[r²SCAN] baddeleyite-type HfO2, Al(Hf)-S(O), charge -1, on the O site with 4 Hf at 2.14 to 2.25 Å, atom: S with 1 Al at 2.24 Å, 3 Hf at 2.48 to 2.54 Å and 5 O at 2.72 to 2.85 Å, part of the defect: ground-state q_Bader(S) = -1.23 e